First-principles data

crystal; case; method; remark; adiabatic electron affinity (EA_a) [eV]; anion VDE [eV]
gaseous Mo(NCMe); name: (acetonitrile)molybdenum; B2GP-PLYP-D3(BJ)//ωB97X-D3(BJ); "not checked against measurements; a ground state's spin is unsure"; 0.59; 0.66
gaseous B(NMe2)2; name: bis(dimethylamido)boron; PBE0-D3(BJ)//ωB97X-D3(BJ); "not checked against measurements; the ion is at best metastable"; -0.23; 0.08